Computed values

HSE06 on r2SCAN geometries gives an O atom (bonded to 1 In and 2 Ga; 3.27 Å from the defect) at an O vacancy holding one H (charge +1; as H on metal; the missing O was bonded to 3 In and 1 Zn; nearest metals Zn at 1.9 Å, In at 2.0 Å, In at 2.4 Å, In at 2.4 Å and Ga at 3.5 Å) in InGaZnO4 with an amorphous structure (remark: such values missed their lab check; a learned potential made the glass) a ¹⁷O quadrupolar coupling constant C_Q of 4.36 MHz.